Calculated properties

At the r2SCAN meta-GGA level, Li2NiSc2O5 in R3m, No. 160 shows a crystallographic density Dx of 4.03 g/cm^3, an energy relative to the most stable decomposition products of 79 meV per atom and a cohesive energy Ec of 5.76 eV/atom.

At the r2SCAN+U level, Mn2FeRuO6 in R-3, No. 148 shows a crystallographic density Dx of 5.61 g/cm^3 and an energy relative to the most stable decomposition products of 27 meV per atom.

At the r2SCAN+rVV10 level, Ta2Bi2O in P1, No. 1 shows a crystallographic density Dx of 11.41 g/cm^3, an energy relative to the most stable decomposition products of 79 meV per atom, a cohesive energy Ec of 5.74 eV/atom and a density of states at the Fermi level of 0.46 per eV per atom.

According to r2SCAN meta-GGA, CoAlB in Pmmm has a crystallographic density Dx of 5.55 g/cm^3, an energy relative to the most stable decomposition products of 97 meV per atom, a cohesive energy Ec of 5.10 eV/atom and a density of states at the Fermi level of 0.26 per eV per atom.

At the r2SCAN+U level, NiAsO3 in R-3, No. 148 shows a crystallographic density Dx of 5.82 g/cm^3 and an energy relative to the most stable decomposition products of 271 meV per atom.

At the r2SCAN meta-GGA level, Mo2SiO5 in C2/m (no spin) shows a crystallographic density Dx of 5.27 g/cm^3 and a cohesive energy Ec of 5.99 eV/atom.

According to r2SCAN+rVV10, As2Te2Se in R-3m has a crystallographic density Dx of 6.03 g/cm^3, an energy relative to the most stable decomposition products of 2 meV per atom and a cohesive energy Ec of 2.82 eV/atom.

At the r2SCAN meta-GGA level, SrMgIn2O5 in P21/m, No. 11 shows a crystallographic density Dx of 5.83 g/cm^3, an energy relative to the most stable decomposition products of 112 meV per atom and a cohesive energy Ec of 4.79 eV/atom.

At the r2SCAN+rVV10 level, ScCr3As3 in P3m1 shows a crystallographic density Dx of 5.92 g/cm^3, an energy relative to the most stable decomposition products of 52 meV per atom, a cohesive energy Ec of 4.16 eV/atom and a density of states at the Fermi level of 0.17 per eV per atom.

According to r2SCAN meta-GGA, Nb6Si in C2/m, No. 12 has a crystallographic density Dx of 7.98 g/cm^3, an energy relative to the most stable decomposition products of 3 meV per atom, a cohesive energy Ec of 6.46 eV/atom and a density of states at the Fermi level of 0.87 per eV per atom.

According to r2SCAN meta-GGA, Zr2Cr3Si5 in P1 has a crystallographic density Dx of 5.33 g/cm^3, an energy relative to the most stable decomposition products of 123 meV per atom, a cohesive energy Ec of 4.93 eV/atom and a density of states at the Fermi level of 0.45 per eV per atom.

At the r2SCAN+rVV10 level, Al3Si4Sb3 in Pca21, No. 29 shows a crystallographic density Dx of 3.64 g/cm^3, an energy relative to the most stable decomposition products of 58 meV per atom and a cohesive energy Ec of 3.97 eV/atom.

According to r2SCAN+rVV10, Bi4TeS5 in Pmn21, No. 31 has a crystallographic density Dx of 6.91 g/cm^3, an energy relative to the most stable decomposition products of 28 meV per atom and a cohesive energy Ec of 3.20 eV/atom.

According to r2SCAN+rVV10, AsTeF in P21, No. 4 has a crystallographic density Dx of 4.97 g/cm^3, an energy relative to the most stable decomposition products of 38 meV per atom and a cohesive energy Ec of 3.14 eV/atom.

At the r2SCAN+rVV10 level, RhZn3Sb3 in Cmcm shows a crystallographic density Dx of 7.60 g/cm^3, an energy relative to the most stable decomposition products of 159 meV per atom, a cohesive energy Ec of 2.86 eV/atom and a density of states at the Fermi level of 0.35 per eV per atom.

According to r2SCAN meta-GGA, KCu2Cl4F in P-1, No. 2 has a crystallographic density Dx of 2.93 g/cm^3, an energy relative to the most stable decomposition products of 16 meV per atom and a cohesive energy Ec of 3.17 eV/atom.